AgCu2In (F-43m) by GGA-PBE -> electronic density of states near the Fermi level (within about 0.2 eV) 0.280 states/eV per atom, ⟨vF⟩ 12.54 10⁵ m/s
AgIn (No. 187) by PET-MAD-S 1.6 (machine-learned potential) (remark: without LO-TO splitting) -> maximum zone-center phonon frequency (no LO-TO splitting) 144 cm^-1
Ba2InTaO6 (No. 123), -0.5% biaxial strain in the (110) plane by GGA-PBEsol -> volume per atom 14.1 Å3/atom
ordered Sn0.1Si0.9 (No. 44) by PET-OMAD-S (machine-learned potential) -> bulk modulus B0 81 GPa
La2ZnMo3O10 (No. 119) by MACE-MPA-0 (machine-learned potential) -> bulk modulus B0 103 GPa
8H-SiC (P63mc) by PBE+D3 -> calculated Eg^dir 2.853 eV; vs experiment: SiC (3C, F-43m): smallest direct gap = 6.0 eV (298 K)
tetragonal PbTiO3 by PBEsol+U (remark: doubtful: it includes the strain energy of another functional's geometry) -> structural energy difference relative to the Pm-3m form -7.91 meV atom⁻¹
HfTi2NbN4 (No. 10), at 4 GPa by PW91 -> calculated band-gap energy 0.00 eV
Pb2ScTaO6 (No. 38) by SevenNet-0 (machine-learned potential) -> bulk modulus B0 101 GPa
CrSe (P63mc) by r²SCAN -> magnetic moment 2.00 μ_B/atom
SiCO4 (No. 65) by PBE+D3(BJ) (remark: doubtful) -> hole eff. mass (directional harmonic avg.) 1.670 m_e
CaIn2 (No. 194), -1.2% biaxial strain in the (0001) plane by r²SCAN -> cell length a 4.844 angstrom, c 7.856 angstrom, calculated density 5.611 g/cm3, avg. NN distance rNN 3.006 angstrom, smallest first-neighbour distance of calcium 3.209 angstrom, longest Ca bond length in the first coordination shell 3.928 angstrom; vs experiment: unstrained CaIn2 (CaIn2 type, P63/mmc): a = 4.895, c = 7.75 Å
Mg2ZnO3 (No. 187) by GGA-PBEsol -> calculated band-gap energy 1.83 eV
cadmoselite (CdSe), +3% uniaxial strain along [0001] by GGA-PBEsol -> cell length a 4.268 angstrom, c 7.241 angstrom, calculated density 5.564 g/cm3, avg. NN distance rNN 2.643 angstrom, smallest first-neighbour distance of selenium 2.643 angstrom, longest Se bond length in the first coordination shell 2.664 angstrom; vs experiment: unstrained CdSe (hexagonal, P63mc): density = 5.68 g/cm³ (single crystal, 293 K); unstrained CdSe (hexagonal, point group 6mm, P63mc): a = 4.3 Å (single crystal)
ordered Cd0.25Hg0.75Se (No. 215), -1% biaxial strain in the (001) plane by Stillinger-Weber (force field) -> energy relative to the unstrained structure 1.249 meV atom⁻¹, average in-plane stress (σxx + σyy)/2 (tensile > 0) -0.719 GPa
TaMoC2 (Pmm2) by SevenNet-l3i5 (machine-learned potential) -> VRH shear modulus G 151.4 GPa, Young's modulus (Voigt–Reuss–Hill average) 373.3 GPa, polycrystalline Poisson's ratio ν (Hill average) 0.233, speed of sound (longitudinal, polycrystalline) 6.168 km s⁻¹, polycrystalline shear wave velocity 3.639 km s⁻¹, Debye characteristic temperature from elastic data 541.0 K